First-principles data

Compound & Space group & Case & Functional & Remark & Li–Si separation averaged over 3 neighbours of the defect's lithium atom (64-site supercell, single-k-point sampling) [angstrom] \\
\hline
diamond cubic Si & Fd-3m & Au on Si's site next to interstitial Li, charge 0, C3v symmetry & RPBE at r²SCAN's lattice & the ground state's spin is unsure & 2.462 \\